1. Ag2CdGeTe4 (space group No. 121): PET-OMAD-S+D3(BJ) (machine-learned potential) minimum optical phonon frequency ω_min at the Γ point (imaginary modes negative) 29.13 cm^-1
2. CuAuAgIn (space group No. 131): PBEsol minimum optical phonon frequency ω_min at the Γ point (imaginary modes negative) 47.63 cm^-1, ρph(300 K) in the ab plane 6.679 μΩ·cm, c-axis electron-phonon resistivity at 300 K 9.833 μΩ·cm, electron-phonon coupling constant λ 0.398, average distance an electron travels between collisions at 300 K 12.91 nm
3. ordered BBr0.5I2.5 (space group No. 6): r²SCAN+D3(BJ) minimum optical phonon frequency ω_min at the Γ point (imaginary modes negative) 25.92 cm^-1
4. CsRbK2ZnP2 (space group No. 160): r2SCAN minimum optical phonon frequency ω_min at the Γ point (imaginary modes negative) 36.54 cm^-1
5. ordered Hf0.5Zr0.5O2 (space group No. 65), pressure: 3 GPa: r2SCAN minimum optical phonon frequency ω_min at the Γ point (imaginary modes negative) 110.0 cm^-1, isotropic average of the lattice thermal conductivity tensor at 300 K 22.31 W/m-K, κl,avg (300 K, no isotope scattering) 22.55 W/m-K
6. ScZrP2 (space group R-3m): optB88-vdW minimum optical phonon frequency ω_min at the Γ point (imaginary modes negative) 168.1 cm^-1
7. MgPbZnSe3 (space group P3m1): MACE-MPA-0 (machine-learned potential) minimum optical phonon frequency ω_min at the Γ point (imaginary modes negative) 18.10 cm^-1
8. MgCd3HgTe5 (space group No. 160): PBEsol minimum optical phonon frequency ω_min at the Γ point (imaginary modes negative) 18.54 cm^-1, isotropic average of the lattice thermal conductivity tensor at 300 K 2.201 W/m-K, phonon thermal conductivity κph in the plane normal to c at 300 K 2.528 W/m-K, κl,avg (300 K, no isotope scattering) 2.228 W/m-K